First-principles data

Q: What does GGA-PBEsol give for an As_Sb center in MgAgAs-type PtLuSb (1 of 8 replaced)?
A: The substitution energy is 0.37 eV.

Q: What does r2SCAN+rVV10 give for an In_Ca center in CaCrF5 (calcium chromium fluoride) in C2/c, monoclinic (1 of 4 replaced) (remark: doubtful: it includes the strain energy of another functional's geometry)?
A: The substitution energy is 6.13 eV.

Task: estimate the GGA-PBEsol result for an Ag_Au center (5-fold site) in La2IrAu3Ga4 intermetallic in C222, orthorhombic (1 of 9 replaced).
Answer: substitution energy 0.89 eV

Q: What does r2SCAN+rVV10 give for H substituting for O (2-fold site) in AgAlO2 in Pna21 (1 in 16)?
A: The substitution energy is 5.15 eV.